Simulation summary

Task: estimate the r²SCAN+rVV10 result for monoclinic Tl3Na2RbI6 [C2/m].
Answer: formation energy from the elements -1.11 eV per atom

Q: What does r²SCAN give for tetragonal InY2CaN [P4/mmm]?
A: The formation energy from the elements is -1.11 eV per atom.

Q: What does r²SCAN+rVV10 give for tetragonal Sn2InSb [I-42d]?
A: The formation energy from the elements is 0.01 eV per atom.

Q: What does r²SCAN give for tetragonal InZn2Pd2 [P4/mbm]?
A: The formation energy from the elements is -0.43 eV per atom.

Q: What does r²SCAN give for hexagonal Zn2AgCa2P3 [P63/mmc]?
A: The formation energy from the elements is -0.82 eV per atom.

Task: estimate the r²SCAN result for tetragonal AlZn3Sr2Si4 [P-4m2].
Answer: formation energy from the elements -0.31 eV per atom

Task: estimate the r²SCAN result for Cs3NaTc2O8 [C2/m].
Answer: formation energy from the elements -1.84 eV per atom

Q: What does r²SCAN give for monoclinic Pd8AsP2 [Cm]?
A: The formation energy from the elements is -0.43 eV per atom.

Task: estimate the r²SCAN+rVV10 result for triclinic C18H15Cl6NO5 [P1].
Answer: formation energy from the elements -0.33 eV per atom

Q: What does r²SCAN+U give for monoclinic VSn2F6 [C2/c]?
A: The formation energy from the elements is -2.54 eV per atom.

Q: What does r²SCAN give for monoclinic AuPt4La7 [Cm]?
A: The formation energy from the elements is -0.99 eV per atom.

Q: What does r²SCAN+rVV10 give for AlSbO3 [P212121]?
A: The formation energy from the elements is -2.30 eV per atom.

Q: What does r²SCAN give for monoclinic Ag2Sr2Ge [C2/c]?
A: The formation energy from the elements is -0.39 eV per atom.

Task: estimate the r²SCAN result for ThCr2Si2-type Co2LaSi2.
Answer: formation energy from the elements -0.65 eV per atom

Task: estimate the r²SCAN+U result for rhombohedral AlNiBi2O6 [R3].
Answer: formation energy from the elements -1.72 eV per atom

Q: What does r²SCAN give for LaPd2Al10 [Fmmm]?
A: The formation energy from the elements is -0.44 eV per atom.

Q: What does r²SCAN give for tetragonal Rh2MnTi3 [P4/mmm]?
A: The formation energy from the elements is -0.64 eV per atom.

Q: What does r²SCAN give for Li4Pt2PbSn [P-4m2]?
A: The formation energy from the elements is -0.61 eV per atom.

Q: What does r²SCAN give for orthorhombic Al2ZnAuCa [Imm2]?
A: The formation energy from the elements is -0.48 eV per atom.

Task: estimate the r²SCAN result for monoclinic HfMgAc2O6 [P21/c].
Answer: formation energy from the elements -3.63 eV per atom

Task: estimate the r²SCAN result for hexagonal Sn3Ni2 [P63/mmc].
Answer: formation energy from the elements -0.16 eV per atom

Task: estimate the r²SCAN result for hexagonal CaSrGe [P-62m].
Answer: formation energy from the elements -0.69 eV per atom

Task: estimate the r²SCAN result for orthorhombic In2Y5Si [Pbam].
Answer: formation energy from the elements -0.58 eV per atom

Task: estimate the r²SCAN result for V9W4 [R-3m].
Answer: formation energy from the elements -0.02 eV per atom